First-principles data

| crystal | functional | length of the breaking Al-I bond in the transition state [Å] | imaginary frequency of the transition state (magnitude, rigid slab) [cm⁻¹] | net Bader charge on the adsorbate in the activated complex [e] | ZPE correction to the forward barrier [eV] |
|---|---|---|---|---|---|
| the reaction AlHI2* → AlHI* + I* on Al-terminated γ-TiAl(110) | rev-vdW-DF2 | 3.46 | 31 | -1.42 | -0.01 |